Simulation summary

TmH3 (space group P63/mmc), (10-11) surface, 8.3 Å film by GGA-PBEsol (remark: doubtful: the cells may differ in a second way, such as a distortion that only some of them made, so their differences needn't come from the stated change) → work function 3.83 eV
VPt3 (space group P63/mmc), (0001) surface, 8.9 Å film by GGA-PBEsol → net moment 0.18 μB/atom
SbSc5Te4 (space group I4/m, #87) by SCAN+rVV10 → density of states within about 0.4 eV of the Fermi level 0.679 states/eV per atom
palmierite-type Ba3O8V2, point defect H_O (5-fold site), 1 in 16 by HSE06 hybrid DFT → substitution energy 4.33 eV
F6MoNa (0 0 1) (space group Fm-3m, #225), 12.6 Å film by r²SCAN+rVV10 → density of states within about 0.2 eV of the Fermi level 0.370 states/eV per atom, spin polarisation near the Fermi level 100 %, largest spin moment on one atom 0.674 μB
Si2V2W, thin (100)-oriented layer, about 10 Å thick (on the ordered crystal's own axes), with Mo for the outermost V by HSE06 hybrid DFT → density of states within about 0.2 eV of the Fermi level 0.403 states/eV per atom
Ag4Bi4CaPb3 (space group Cm, #8) by r2SCAN meta-GGA (remark: doubtful: it includes the strain energy of another functional's geometry) → energy of mixing from CaAgBi and PbAgBi in the P63mc structure 16.14 meV/atom
BPSi2 (space group I-42d, #122) by GGA-PBEsol → elastic constant C33 219.5 GPa, elastic constant C44 115.4 GPa, Poisson's ratio (Hill average) 0.191, Vickers hardness (empirical estimate) 14.52 GPa, longitudinal speed of sound in a polycrystal 9.669 km/s, transverse speed of sound in a polycrystal 5.975 km/s
CI2Y2 (space group R-3m, #166), nanosheet, 1 layer by HSEsol → theoretical smallest direct gap 1.577 eV
AgRh2Si (space group P4/mmm, #123), point defect Al_Si, 1 in 8 by HSE06 hybrid DFT → density of states within about 0.4 eV of the Fermi level 0.346 states/eV per atom
La2LuP5Y2 (space group C2/m, #12) by MACE-MPA-0 (machine-learned potential) → bulk modulus 80 GPa
CdInPSe (space group R3m, #160) by DFT-LDA → theoretical band gap 0.27 eV